Task: estimate the HSE06, on the structure from r2SCAN+rVV10, of the electrons alone result for orthorhombic Rb2PtS2 (Immm).
Answer: refractive index n (HSE06) 2.182 and HSE06 birefringence 0.723

Q: What does r2SCAN, of the electrons alone, at long wavelengths give for tetragonal Tl2HgSiTe4 (I-42m)?
A: The Δn is 0.183 and the refractive index is 3.480.

Task: estimate the r2SCAN+rVV10 result for NaGeBr3 (R3c) (remark: without LO-TO splitting).
Answer: highest Γ-point phonon frequency 219 1/cm

Q: What does a fit to the RPA's screening (on r2SCAN's bands) give for In(SH)S (R3m)?
A: The range-separation parameter is 1.20 Å⁻¹.